Calculated properties

* nickel(II) metaphosphate [C2/c], at 600 K: r2SCAN+U phonon frequency below which 50% of the heat is carried 58 cm^-1, phonon frequency below which 90% of the heat is carried 257 cm^-1